Computed values

DFT-r2SCAN predicts that Ta2B (I4/mcm) (+3% uniaxial strain along [100], other dimensions held) has an electronic DOS in a window of about ±0.2 eV centered on the Fermi energy of 0.447 states/eV per atom, a strain energy E_s of 18.75 meV per atom and a uniaxial stress σ (positive in tension) of 14.20 GPa.